Simulation summary

Calculations on an In atom (bonded to 6 O at 2.07 to 2.56 Å) in InGaZnO4 (amorphous, low density, 4.75 g/cm³) (defect-free quenched configuration #3) with r²SCAN with semicore states (remark: such values missed their lab check, which had only other elements; a learned potential made the glass; the sign means little, as η is near 1) yield a quadrupole coupling C_Q of ¹¹⁵In of -267 MHz.